Simulation summary

| Crystal | Case | Functional | Remark | σ_max (total electron-impact ionization) [Å²] | Electron energy E_max at peak ionization cross section [eV] |
|---|---|---|---|---|---|
| gaseous Pd(hfac)2 | name: bis(hexafluoroacetylacetonato)palladium | binary-encounter-Bethe (BEB) theory on Hartree-Fock orbitals with an ωB97M-V threshold | not checked against measurements; Hartree-Fock's electronic state may differ from DFT's | 33.0 | 114 |
| gaseous MoO(NMe2) | name: (dimethylamido)oxomolybdenum | binary-encounter-Bethe (BEB) theory on Hartree-Fock orbitals with an ωB97M-V threshold | not checked against measurements; Hartree-Fock's electronic state may differ from DFT's | 13.4 | 79 |
| gaseous B(AsH3) | name: (arsine)boron | binary-encounter-Bethe (BEB) theory on Hartree-Fock orbitals with an ωB97M-V threshold | not checked against measurements | 8.10 | 55 |
| gaseous GeCl3(NMe2) | name: trichloro(dimethylamino)germane | binary-encounter-Bethe (BEB) theory on Hartree-Fock orbitals with an ωB97M-V threshold | not checked against measurements | 18.9 | 74 |
| gaseous AlEt | name: ethylaluminium | binary-encounter-Bethe (BEB) theory on Hartree-Fock orbitals with an ωB97M-V threshold | not checked against measurements | 9.78 | 59 |
| gaseous SbF2Cl | name: chlorodifluoroantimony | binary-encounter-Bethe (BEB) theory on Hartree-Fock orbitals with an ωB97M-V threshold | not checked against measurements | 8.05 | 86 |
| gaseous Ru(CO) | name: carbonylruthenium | binary-encounter-Bethe (BEB) theory on Hartree-Fock orbitals with an ωB97M-V threshold | not checked against measurements; Hartree-Fock's electronic state may differ from DFT's | 9.38 | 78 |
| gaseous BMe(NMe2)2 | name: bis(dimethylamino)(methyl)borane | binary-encounter-Bethe (BEB) theory on Hartree-Fock orbitals with an ωB97M-V threshold | not checked against measurements | 20.2 | 76 |
| gaseous PtO(OH) | name: hydroxooxoplatinum | binary-encounter-Bethe (BEB) theory on Hartree-Fock orbitals with an ωB97M-V threshold | not checked against measurements; its ionization threshold is unsure; Hartree-Fock's electronic state may differ from DFT's | 8.11 | 92 |
| gaseous Co(CO)(NO)(OH2) | name: aqua(carbonyl)(nitrosyl)cobalt | binary-encounter-Bethe (BEB) theory on Hartree-Fock orbitals with an ωB97M-V threshold | not checked against measurements; its ionization threshold is unsure; Hartree-Fock's electronic state may differ from DFT's; spin-contaminated | 11.0 | 104 |
| gaseous SiMe3(StBu) | name: (tert-butanethiolato)trimethylsilane | binary-encounter-Bethe (BEB) theory on Hartree-Fock orbitals with an ωB97M-V threshold | not checked against measurements | 26.0 | 71 |
| gaseous GeF4(NH3) | name: amminetetrafluorogermanium | binary-encounter-Bethe (BEB) theory on Hartree-Fock orbitals with an ωB97M-V threshold | not checked against measurements | 8.66 | 112 |
| gaseous NbBr3 | name: niobium tribromide | binary-encounter-Bethe (BEB) theory on Hartree-Fock orbitals with an ωB97M-V threshold | not checked against measurements; Hartree-Fock's electronic state may differ from DFT's | 15.7 | 64 |
| gaseous SiClI2 | name: chlorodiiodosilyl radical | binary-encounter-Bethe (BEB) theory on Hartree-Fock orbitals with an ωB97M-V threshold | not checked against measurements | 16.1 | 58 |
| gaseous In(OH2) | name: aquaindium | binary-encounter-Bethe (BEB) theory on Hartree-Fock orbitals with an ωB97M-V threshold | not checked against measurements | 8.08 | 57 |
| gaseous GeH2(tBu) | name: (tert-butyl)dihydridogermanium | binary-encounter-Bethe (BEB) theory on Hartree-Fock orbitals with an ωB97M-V threshold | not checked against measurements | 15.0 | 68 |